Calculated properties

We ran r2SCAN with HSE06 band edges on TaPt2 in contact with GaN(0001) (remark: this method failed its lab check) and found that its electron barrier is 0.84 eV and its hole barrier is 2.32 eV.

We ran r2SCAN+rVV10 with HSE06 band edges on the LaNi2(110) [Fd-3m]/La2Hf2O7(110) [Fd-3m] contact (remark: this method failed a lab check: a barrier's change between two metals on one substrate) and found that its electron barrier is 1.32 eV and its hole barrier is 4.58 eV.

We ran r2SCAN with HSE06 band edges on Er in contact with AlGaN2(000-1) (remark: this method failed its lab check; 4f levels left out) and found that its electron barrier is 0.74 eV and its hole barrier is 3.44 eV.

When the Ta2GaC(0001) [P6_3/mmc]/RbNdS2(0001) [R-3m] contact is calculated with r2SCAN+rVV10 with HSE06 band edges (remark: this method failed a lab check: a barrier's change between two metals on one substrate; 4f levels left out), the electron barrier is 2.75 eV and the hole barrier is 0.32 eV.

We ran r2SCAN with HSE06 band edges on Ca5Si3 in contact with Ge(111) and found that its electron barrier is 0.56 eV and its hole barrier is 0.09 eV.

We ran r2SCAN with HSE06 band edges on V3B2 in contact with AlGaN2(000-1) (remark: this method failed its lab check) and found that its electron barrier is 1.62 eV and its hole barrier is 2.56 eV.

When the TaP(001) [I4_1md]/Sb2Se3(100) [Pnma] contact is calculated with r2SCAN+rVV10 with HSE06 band edges (remark: this method failed a lab check: a barrier's change between two metals on one substrate), the electron barrier is 0.80 eV and the hole barrier is 0.54 eV.

When ScPd3 in contact with 3C-SiC(110) is calculated with r2SCAN with HSE06 band edges (remark: this method failed its lab check), the electron barrier is 0.63 eV and the hole barrier is 1.59 eV.

When Au in contact with AlP(001) is calculated with r2SCAN with HSE06 band edges (remark: this method failed a lab check: a barrier's change between two contacts on one III–V crystal; this method failed a lab check: a barrier's change between two nitrides or other such compounds on Si or Ge), the electron barrier is 0.98 eV and the hole barrier is 1.27 eV.

We ran r2SCAN+rVV10 with HSE06 band edges on the Pt2Si(100) [I4/mmm]/PbTiO3(100) [P4mm] contact (remark: this method failed a lab check: a barrier's change between two metals on one substrate) and found that its electron barrier is 1.13 eV and its hole barrier is 1.73 eV.

We ran r2SCAN with HSE06 band edges on MoSi2 in contact with Ge(111) and found that its electron barrier is 0.72 eV and its hole barrier is -0.07 eV.

When the Ni(001)/olivine-structured BeAl2O4(100) interface is calculated with r2SCAN+rVV10 with HSE06 band edges, the electron barrier is 4.79 eV.

When I-4 Ni3P(110) on F-43m AlP(110) is calculated with r2SCAN+rVV10 with HSE06 band edges (remark: this method failed a lab check: a barrier's change between two metals on one substrate), the electron barrier is 0.87 eV and the hole barrier is 1.39 eV.

When TiAl3 in contact with Ga2AsSb(001) is calculated with r2SCAN with HSE06 band edges (remark: this method failed its lab check), the electron barrier is 0.12 eV and the hole barrier is 0.29 eV.

We ran r2SCAN+rVV10 with HSE06 band edges on the Sb(0001) [R-3m]/MgTe2O5(010) [Pbcn] contact (remark: this method failed a lab check: a barrier's change between two metals on one substrate) and found that its electron barrier is 1.39 eV and its hole barrier is 1.88 eV.

We ran r2SCAN with HSE06 band edges on Mg2Cu in contact with Si(111) (remark: this method failed its lab check) and found that its electron barrier is 0.64 eV and its hole barrier is 0.48 eV.

We ran r2SCAN with HSE06 band edges on ZrRu in contact with GaN(000-1) (remark: this method failed its lab check) and found that its electron barrier is 0.67 eV and its hole barrier is 2.49 eV.

We ran r2SCAN+rVV10 with HSE06 band edges on the ZrSi2(010) [Cmcm]/GaN(10-10) [P6_3mc] contact (remark: this method failed a lab check: a barrier's change between two metals on one substrate) and found that its electron barrier is 0.48 eV and its hole barrier is 2.72 eV.

When single-layer ZrS3/Td-WTe2 is calculated with r2SCAN+rVV10 with HSE06 band edges (remark: this method failed a lab check: a barrier's change between two contacts, against spectra), the electron barrier is 0.225 eV and the hole barrier is 1.799 eV.

We ran r2SCAN with hybrid band edges on the interface between amorphous Si0.6Hf0.4O1.22N0.52 and 4H-SiC (remark: a learned potential made the glass; this method failed a lab check: barrier for electrons) and found that its electron barrier is 1.306 eV.

We ran r2SCAN+rVV10 with HSE06 band edges on single-layer GaTe/TiTe2 (remark: this method failed a lab check: a barrier's change between two contacts, against spectra) and found that its electron barrier is 1.312 eV and its hole barrier is 0.81 eV.

We ran r2SCAN+rVV10 with HSE06 band edges on I4/mcm Pt3Ge(101) on P-3m1 BaMg2Sb2(0001) (remark: this method failed a lab check: a barrier's change between two metals on one substrate) and found that its electron barrier is 0.55 eV and its hole barrier is 0.62 eV.

When the Au(111)/SnO2-terminated cubic perovskite-structured BaSnO3(001) interface is calculated with r2SCAN+rVV10 with HSE06 band edges, the electron barrier is 0.70 eV.

When the Hf(10-10) [P6_3/mmc]/ZrO2(100) [Pca2_1] contact is calculated with r2SCAN+rVV10 with HSE06 band edges (remark: this method failed a lab check: a barrier's change between two metals on one substrate), the electron barrier is 1.17 eV and the hole barrier is 4.33 eV.